Calculated properties

Within PBEsol ΔSCF on r2SCAN geometries, interstitial O neighboring a Mg-on-Zn substitution (O$_\text{i}$–Mg$_\text{Zn}$) in IGZO (space group P2/m) (Ga and Zn ordered in rows, charge -2, atom: O with 1 Ga at 1.87 Å, 2 Zn at 1.96 to 2.16 Å, 1 Mg at 2.14 Å and 1 O at 2.39 Å, part of the defect) (remark: such values missed their lab check) is found to have an O 1s XPS chemical shift vs. the mean of all oxygen sites in the defect-free crystal of -2.01 eV.